First-principles data

According to r2SCAN with HSE06 band edges, a copper vacancy (V_Cu) in La3Cu3Sb4 in I-43d, no. 220 (in the growth that favours it most) has a defect formation energy ΔH_D,q (q = 0, E_F = E_V) of 0.43 eV and a defect formation energy ΔH_D,q (q = -1, E_F = E_V) of 0.45 eV.
At the r2SCAN+rVV10 with HSE06 band edges level, substitutional chlorine on the selenium site (Cl_Se) in GeAsSe in C2/m, no. 12 (in the growth that favours it most) (remark: further charges may be stable) shows a defect formation energy ΔH_D,q (q = +1, E_F = E_V) of 0.58 eV, a defect formation energy ΔH_D,q (q = 0, E_F = E_V) of 1.25 eV and a defect formation energy ΔH_D,q (q = -1, E_F = E_V) of 1.81 eV.
At the r2SCAN+rVV10 with HSE06 band edges level, N on Te's site in AgHg2AlTe4 in I-42m (in the growth that favours it most) shows a defect formation energy ΔH_D,q (q = +1, E_F = E_V) of 4.91 eV, a defect formation energy ΔH_D,q (q = 0, E_F = E_V) of 4.53 eV and a defect formation energy ΔH_D,q (q = -1, E_F = E_V) of 4.55 eV.
According to r2SCAN+rVV10 with HSE06 band edges, substitutional aluminum on the hafnium site (Al_Hf) in HfSnS3 in Pnma, no. 62 (in the growth that favours it most) has a defect formation energy ΔH_D,q (q = +1, E_F = E_V) of 1.47 eV, a defect formation energy ΔH_D,q (q = 0, E_F = E_V) of 1.20 eV and a defect formation energy ΔH_D,q (q = -1, E_F = E_V) of 1.22 eV.
According to r2SCAN with HSE06 band edges, substitutional samarium on the cadmium site (Sm_Cd) in AgCd2AlO4 in I-42m, no. 121 (in equilibrium with the phases into which the crystal would decompose) has a defect formation energy ΔH_D,q (q = +1, E_F = E_V) of -0.27 eV and a defect formation energy ΔH_D,q (q = 0, E_F = E_V) of 1.07 eV.
According to r2SCAN with HSE06 band edges, a strontium vacancy (V_Sr) in Sr6ZrO8 in Fm-3m, no. 225 (in the growth that favours it most) has a defect formation energy ΔH_D,q (q = +1, E_F = E_V) of 2.95 eV, a defect formation energy ΔH_D,q (q = -1, E_F = E_V) of 4.34 eV and a defect formation energy ΔH_D,q (q = -2, E_F = E_V) of 5.90 eV.
At the r2SCAN+rVV10 with HSE06 band edges level, interstitial H in TiSnO3 in P21/m (in the growth that favours it most) (remark: further charges may be stable) shows a defect formation energy ΔH_D,q (q = +1, E_F = E_V) of -0.47 eV, a defect formation energy ΔH_D,q (q = 0, E_F = E_V) of 1.68 eV and a defect formation energy ΔH_D,q (q = -1, E_F = E_V) of 3.88 eV.
At the r2SCAN with HSE06 band edges level, substitutional carbon on the arsenic site (C_As) in CdSiAsP in Cc, no. 9 (in the growth that favours it most) shows a defect formation energy ΔH_D,q (q = 0, E_F = E_V) of 3.00 eV and a defect formation energy ΔH_D,q (q = -1, E_F = E_V) of 3.02 eV.
At the r2SCAN with HSE06 band edges level, substitutional zirconium on the lutetium site (Zr_Lu) in LuTaO4 in I4_1/a, no. 88 (in the growth that favours it most) shows a defect formation energy ΔH_D,q (q = +1, E_F = E_V) of -4.12 eV, a defect formation energy ΔH_D,q (q = 0, E_F = E_V) of 0.82 eV and a defect formation energy ΔH_D,q (q = -1, E_F = E_V) of 6.74 eV.
At the r2SCAN with HSE06 band edges level, Te on Zn's site in Zn2TeS in Cm (site 2a at 0.23 0 0.75, in the growth that favours it most) shows a defect formation energy ΔH_D,q (q = +2, E_F = E_V) of 1.49 eV, a defect formation energy ΔH_D,q (q = +1, E_F = E_V) of 1.56 eV, a defect formation energy ΔH_D,q (q = 0, E_F = E_V) of 2.30 eV, a defect formation energy ΔH_D,q (q = -1, E_F = E_V) of 3.51 eV and a defect formation energy ΔH_D,q (q = -2, E_F = E_V) of 5.19 eV.
According to r2SCAN with HSE06 band edges, interstitial Mg in KMgP3O9 in P-6c2 (in the growth that favours it most) (remark: further charges may be stable) has a defect formation energy ΔH_D,q (q = +2, E_F = E_V) of -4.13 eV.
At the r2SCAN with HSE06 band edges level, Li on Cu's site in Cu3PSe4 in Pmn21 (site 2a at 0 0.15 0, in the growth that favours it most) shows a defect formation energy ΔH_D,q (q = 0, E_F = E_V) of 0.07 eV and a defect formation energy ΔH_D,q (q = -2, E_F = E_V) of 2.45 eV.